Simulation summary

crystal & functional & remark & result \\
\hline
HoTl(110)/ZnAl2Se4(100) stack & r2SCAN+rVV10 & this method failed a lab check: work of separation & interface separation energy 1.19 J m⁻² \\
largely disordered Ni3Sr on an a-Al2O3 substrate, with 2 O/nm² at the interface & r²SCAN & a learned potential made the glass & metal work function after separation from the dielectric 2.590 eV; unrelaxed W_sep 2.643 J m⁻² \\